1. rhombohedral lead hafnium sulfide (PbHfS3) [R3c]: AM05 (remark: doubtful: it includes the strain energy of another functional's geometry) energy relative to the Pm-3m phase -189.7 meV/atom
2. tetragonal cesium lead tribromide [I4/mcm]: LDA energy relative to the Pm-3m phase -23.11 meV/atom
3. hexagonal plutonium antimonide [P6_3/mmc]: PBEsol energy relative to the Pm-3m phase 103.2 meV/atom, Hill-averaged Poisson ratio 0.330, longitudinal sound speed in the polycrystalline material 2.943 km s⁻¹, polycrystalline shear wave velocity 1.482 km s⁻¹, Debye temperature derived from elastic moduli 159.3 K
4. Au3Cu [P63/mmc]: LAK (remark: doubtful: it includes the strain energy of another functional's geometry) energy relative to the Pm-3m phase 2.97 meV/atom
5. simple cubic elemental silicon, initialized in the R-3m phase: PET-OMAD-S (machine-learned potential) (remark: doubtful: it includes the strain energy of another functional's geometry) energy relative to the Pm-3m phase -1.02 meV/atom
6. cubic cesium gallium chloride (CsGaCl3) [Pm-3m], P1 before optimization: PBEsol energy relative to the Pm-3m phase 0.00 meV/atom, Hill-averaged Poisson ratio 0.298, longitudinal sound speed in the polycrystalline material 3.885 km s⁻¹, polycrystalline shear wave velocity 2.083 km s⁻¹, Debye temperature derived from elastic moduli 232.6 K